Calculated properties

Ag3Ca2O6Ta [C2/m, monoclinic], 600 K by r2SCAN -> 3rd-order/2nd-order force ratio in percent for thermal displacements with classical statistics 27, four-phonon scattering as a percentage of all scattering of heat-carrying phonons 29, off-diagonal contribution to lattice thermal conductivity in percent 12
zinc-blende indium nitride, p-type carriers by HSE06 + SOC -> thermoelectric power at 300 K and a carrier density of 1e+18 cm⁻³ 609 μV K⁻¹, thermoelectric power at 300 K and a carrier density of 1e+19 cm⁻³ 411 μV K⁻¹, thermoelectric power at 300 K and a carrier density of 1e+20 cm⁻³ 221 μV K⁻¹, thermoelectric power at 300 K and a carrier density of 1e+21 cm⁻³ 72 μV K⁻¹
rock-salt magnesium sulfide [Fm-3m, cubic], negative charge carriers (e⁻) by HSE06 + SOC -> thermoelectric power at 300 K and a carrier density of 1e+18 cm⁻³ -452 μV K⁻¹, thermoelectric power at 300 K and a carrier density of 1e+19 cm⁻³ -258 μV K⁻¹, thermoelectric power at 300 K and a carrier density of 1e+20 cm⁻³ -95 μV K⁻¹, thermoelectric power at 300 K and a carrier density of 1e+21 cm⁻³ -24 μV K⁻¹
La6Pd13Zn4 [Im-3m, cubic] by r2SCAN -> upper limit of the phonon spectrum 195 cm^-1, average phonon frequency ⟨ω⟩ 110 cm^-1, T_D derived from the average phonon frequency 212 K, maximum phonon gap width Δω_max 0 cm^-1, ZPVE 20.5 meV per atom, constant-volume specific heat (Cv, 298 K) 0.225 kJ/(kg K)